Simulation summary

compound, symmetry, system, functional, remark, result
AlN, -, "point defect As_Al, under the most favorable growth conditions for the defect", r2SCAN with HSE06 band edges, -, formation energy with Fermi level at valence band top (charge +2) -2.06 eV; formation energy with Fermi level at valence band top (charge +1) 1.40 eV; formation energy with Fermi level at valence band top (charge 0) 4.52 eV; formation energy with Fermi level at valence band top (charge -1) 9.16 eV; formation energy with Fermi level at valence band top (charge -2) 13.82 eV; formation energy with Fermi level at valence band top (charge -3) 19.48 eV
Pt2Te3, R-3m, dilute Ir solute, r2SCAN+rVV10, it replaces Pt; with a chemical potential of -0.31 eV for the replaced atom, heat of solution from its element -0.17 eV